We ran r2SCAN on La16Ni8O33 (I-4) and found that its magnetic moment per atom is 0.00 μ_B/atom.
We ran r2SCAN on Mn₃N (Amm2, orthorhombic) and found that its magnetic moment per atom is 0.00 μ_B/atom.
When Gd₅Ru₂O₁₂ (C2/m, monoclinic) is calculated with r2SCAN, the magnetic moment per atom is 0.00 μ_B/atom.
When YCo₅Si₃ (P6₃/m, hexagonal) is calculated with r2SCAN, the magnetic moment per atom is 0.16 μ_B/atom.
As measured, Zn0.5Fe2.5O4 (alloy, spinel, Fd-3m) has a saturation moment per atom of 0.829 μB. When ZnFe₅O₈ (F-43m, cubic) is calculated with r2SCAN, the magnetic moment per atom is 1.00 μ_B/atom.
When ZrCr₅P₃ (P2₁/m, monoclinic) is calculated with r2SCAN, the magnetic moment per atom is 0.00 μ_B/atom.
When Ni2O(PO4) (I41/amd) is calculated with r2SCAN, the magnetic moment per atom is 0.00 μ_B/atom.
We ran r2SCAN on UCo₂P₂ (P4/nmm, tetragonal) and found that its magnetic moment per atom is 0.00 μ_B/atom.
When Mn₃Pd₅ (Cmmm, orthorhombic) is calculated with r2SCAN, the magnetic moment per atom is 0.53 μ_B/atom.
We ran r2SCAN on T′-type La326 and found that its magnetic moment per atom is 0.00 μ_B/atom.
When La₆Ti₃S₁₄ (P3, trigonal) is calculated with r2SCAN, the magnetic moment per atom is 0.00 μ_B/atom.
When nickel tungstate (NiWO₄) (P2/c, monoclinic) is calculated with r²SCAN+U, the magnetic moment per atom is 0.00 μ_B/atom.